{"formula": "bixbyite indium sesquioxide", "case": "Hg_In, charge 0, spin 1/2, on the In site with 6 O at a mean 2.19 Å, about C2 symmetry", "xc": "DD-PBE0 on HSE06 geometries", "net unpaired spin on all mercury atoms combined [electrons]": 0.21, "net unpaired spin on all indium atoms combined [electrons]": -0.01, "net unpaired spin on all oxygen atoms combined [electrons]": 0.80}
{"formula": "tetragonal rutile tin(IV) oxide", "case": "Hg_Sn, charge +1, spin 1/2, about C2h symmetry", "xc": "HSE06", "net unpaired spin on all mercury atoms combined [electrons]": 0.16, "net unpaired spin on all oxygen atoms combined [electrons]": 0.85, "net unpaired spin on all tin atoms combined [electrons]": -0.01}